| Crystal | Space group | Case | Functional | Remark | Result |
|---|---|---|---|---|---|
| amorphous-phase AlN | - | reaction Al-N + CH3OH → Al-OCH3 + H-N of one molecule with one Al-N bond, at one 1.92 Å bond picked as typical, with the attacked Al bonded to 4 N, and the leaving N to 4 Al at angles of 102°, 106° and 124° to the bond | PBE0-D3(BJ) on r2SCAN+rVV10 geometries | a learned potential made the glass; the molecule falls apart with no barrier; the attacked bond doesn't fully break | calculated Γ-point band gap of the product supercell 4.71 eV |
| Fe(001)/P4mm-PbTiO₃(001)/Fe(001) junction in short circuit | - | 17 cation planes thick, ending in TiO2, bcc Fe strained to fit the film, abrupt single-domain model | RPBE on r2SCAN+rVV10 geometries | the same calculation in r2SCAN+rVV10 missed its lab check; carriers spilled into the film in r2SCAN+rVV10, so barriers and fields reflect a pinned band edge, not the interface; electrons in the film probably pin an interface's barrier; includes any change in the interface's bonding | Φn(P away from electrode) − Φn(P toward electrode) 0.47 eV |
| amorphous Ga-Zn oxide (Ga:Zn = 2:1) | - | O atom (bonded to 2 Ga and 1 Zn; 2.81 Å from the defect) at interstitial H (charge -1; as H on metal; nearest metals Ga at 1.7 Å, Ga at 1.8 Å, Zn at 2.7 Å, Zn at 3.0 Å and Ga at 3.1 Å) | r2SCAN meta-GGA | such values missed their lab check; a learned potential made the glass; usually not the lowest form at this charge | ¹⁷O QCC (C_Q) 5.26 MHz; asymmetry parameter η of the electric field gradient tensor 0.78 |
| a-InZnO (In:Zn = 1:1) | - | Zn atom (bonded to 4 O; 3.35 Å from the defect) at an O vacancy holding one H (charge -1; as H on metal; the missing O was bonded to 1 In and 2 Zn; nearest metals Zn at 1.7 Å, Zn at 1.9 Å, In at 2.1 Å, Zn at 3.3 Å and Zn at 3.5 Å) | LAK on r2SCAN geometries | such values missed their lab check; a learned potential made the glass; it may ionize in a larger cell; metals trap two of the electrons, and in HSE06 such forms are almost never as stable as charge +1 | ⁶⁷Zn quadrupole coupling constant (C_Q) 26.6 MHz |
| hydroxylated monoclinic HfO2(-111), with 2.3 terminal OH and 2.3 bridging OH per nm² | - | reaction O-H* + O-SiH3* → (O)2SiH2* + H2 (later ligand exchange; following O-H* + SiH3(NiPr2) → O-SiH3* + HNiPr2; the grafted Si is bonded to two O of the surface), 1.31 nm² cell | r2SCAN+rVV10 | the saddle covers only a later part of the step | hydrogen-hydrogen distance at the transition state for the bond the reaction forms 0.93 angstrom; TS bond length of the scissile O-H bond 1.31 angstrom; TS bond length of the scissile Si-H bond 2.58 angstrom; TS bond length of the scissile Hf-H bond 4.53 angstrom; saddle-point imaginary-mode frequency (lower bound) 581 cm⁻¹ |
| gallium antimonide | - | V_{Sb} center, charge +1, atom: Ga with 3 Sb at 2.60 to 2.61 Å, 3.2 Å from the defect | r2SCAN ΔSCF | such values missed their lab check, which had only other elements; one k-point can split like atoms by about 0.3 eV; less sure, as charge may have moved towards the hole | ΔBE(Ga 2p) vs. defect-free bulk 0.60 eV; final-state contribution to the Ga 2p core-level shift relative to the perfect crystal -0.08 eV |
| 5-atom Ni cluster on the Ir(111) surface | - | lowest heaped or upright form | r2SCAN+rVV10 | - | min. d(Ni–Ni), intracluster 2.32 angstrom; shortest bond length to surface Ir 2.42 angstrom; sum of the Bader charges of the cluster atoms 0.94 e; Σm_Hirshfeld over the cluster atoms (spin only) 5.0 μ_B; cluster–support adhesion energy, E_adh (gas-phase cluster fixed in the adsorbed geometry as reference, positive for binding) 10.99 eV |
| K on Pd's site in amorphous Pd80Si20 | - | mean over sites | PBEsol on r2SCAN geometries | not checked against measurements; a learned potential made the glass | substitutional formation energy referenced to bulk K and bulk Pd 2.36 eV |
| tetragonal lead titanate | P4mm | Crᵢ center, with the pure elements as reservoirs | HSE06 hybrid DFT | a lower state may be missing; a hybrid suits this metal reservoir poorly; not checked against measurements | defect formation energy with EF halfway between the VBM and CBM -0.56 eV |
| oxygen interstitial near the heterointerface of an amorphous HfO₂ film on amorphous SiO₂ | - | 2.1 Å into the amorphous HfO2 from interface 2, bonded to 1 Hf + 1 Si at charge 0, bonded to 2 Hf + 1 Si at charge -2 | HSE06 hybrid DFT | one site in one model; the defect moves or rebonds away from this site | net spin polarization N↑ − N↓ in charge state 0 0.00 μ_B; nearest-neighbour distance of the O atom (O–Si), q = 0 1.624 angstrom; intrinsic atomic orbital (IAO) partial charge of O in charge state 0 -0.82 e |
| elementary step SiH₂I₂(ads) → SiHI₂(ads) + H(ads) on CsCl-structured RuSi(110) terminated by both Ru and Si, at CO precoverage of 6.2 nm⁻² | - | 0.97 nm² cell | harmonic transition-state theory on RPBE//rev-vdW-DF2 | it may split as it lands; the reactant is unbound in this method, so this means little | base-10 logarithm of the forward reaction rate constant in s⁻¹ at 200 °C 7.0; base-10 logarithm of the forward reaction rate constant in s⁻¹ at 300 °C 8.1; base-10 logarithm of the forward reaction rate constant in s⁻¹ at 400 °C 8.8 |
| gallium arsenide | - | N_{As}-Ga_{As} pair, charge +1, spin 1/2, about C1 symmetry, nucleus: Ga with 1 N at 2.03 Å, 1 Ga at 2.46 Å and 2 As at 2.54 to 2.58 Å, 2.46 Å from the atom with the most spin | HSE06 hybrid DFT | rough, as it's sensitive to the k-mesh; the isotropic part lacks core polarization | Fermi contact term for ⁶⁹Ga 42.7 MHz; Ga-69 dipolar hyperfine constant A_dip (A∥ = A_iso + 2A_dip) 14.6 MHz |